{"formula": "rhombohedral BaInRh2", "sg": "R-3m, no. 166", "xc": "DFT-r2SCAN", "K0 [GPa]": 67}